Within r2SCAN+rVV10, Pm-3m TbMg(100) on P-1 HfZrO4(001) [baddeleyite (001)] (remark: this method failed a lab check: work of separation) is found to have a work of separation of 3.10 J/m².
Within r2SCAN+rVV10, the CsCl-type ErMg (100)/orthorhombic ScAlN$_{2}$ (010) [wurtzite (10-10)] interface (remark: this method failed a lab check: work of separation) is found to have a work of separation of 2.08 J/m².
the interface of Al$_{0.5625}$Ga$_{0.4375}$As$_{0.0625}$Sb$_{0.9375}$ with In$_{0.4375}$Ga$_{0.5625}$As$_{0.375}$Sb$_{0.625}$, (001) orientation, at the in-plane lattice constant of GaSb was studied in HSE06+SOC, where its electron barrier from the first layer into the second equals -0.852 eV, its hole barrier from the first layer into the second equals -0.132 eV, its computed first layer's gap equals 1.264 eV and its computed second layer's gap equals 0.280 eV.
Within r2SCAN+rVV10 with HSE06 band edges, cubic ZrB$_{12}$ (111) on rhombohedral Sr$_{3}$P$_{2}$O$_{8}$ (0001) (remark: this method failed a lab check: a barrier's change between two metals on one substrate) is found to have an electron barrier of 3.65 eV and a hole barrier of 3.89 eV.